First-principles data

r2SCAN ΔSCF on r2SCAN+rVV10 geometries gives a Br atom (bonded to Ti, and to Rh of the surface) of intact adsorbed TiBr4 on adsorbate-free Rh (111) facet (adsorption density 1.01 nm⁻²) (remark: its lab check passed, but had no case like this; partly dissociated, with a bond stretched by over 18%) a core-level Br 3d5/2 binding energy (from the Fermi level, calibrated to one measured line) of 68.80 eV. r2SCAN ΔSCF on r2SCAN+rVV10 geometries predicts that a Br atom (bonded to Cu of the surface) of reacted HBr (split into Br (on Cu) and H (on O)) on clean (111) surface of Cu2O (adsorption density 0.81 nm⁻²) (remark: its lab check passed, but had no case like this; another termination may be more stable; the surface is metastable, as it has a lower form; includes a rearrangement of the slab; other products may be lower) has a core-level Br 3d5/2 binding energy (from the vacuum level of the adsorbate-free surface, calibrated to one measured line) of 73.53 eV.